Computed values

Task: estimate the vdW-DF3-opt2 result for a thin film exposing the (100) face of BaCaZn (about 14 Å thick (on the ordered crystal's own axes), with Sr for the outermost Ca).
Answer: D(E) averaged from about 0.2 eV below to about 0.2 eV above EF 1.014 states/eV per atom

Task: estimate the r2SCAN result for the (100) surface of MnAu2Ag (I-4m2) (8.0 Å film) (remark: doubtful).
Answer: D(E) averaged from about 0.2 eV below to about 0.2 eV above EF 0.399 states/eV per atom and spin polarization near EF -34.88 %

Task: estimate the HISS result for the (0001) surface of VPd3 (P63/mmc) (8.8 Å film) (remark: doubtful: the cells may be in different spin or electronic states, so their differences needn't come from the stated change).
Answer: D(E) averaged from about 0.2 eV below to about 0.2 eV above EF 0.411 states/eV per atom, spin polarization near EF 25.66 % and max. atomic spin moment ms 2.480 Bohr magnetons

Task: estimate the r2SCAN result for the (100) facet of Sc2MnGe2 (No. 127) (13.0 Å film) (remark: not the ground state).
Answer: D(E) averaged from about 0.2 eV below to about 0.2 eV above EF 0.511 states/eV per atom, spin polarization near EF 1.48 % and max. atomic spin moment ms 4.207 Bohr magnetons